{"formula": "ordered In0.5Al0.5Sb", "sg": "Pmmn, no. 59", "xc": "optB86b-vdW", "density of states within about 0.2 eV of the Fermi level [states/eV per atom]": 0.392}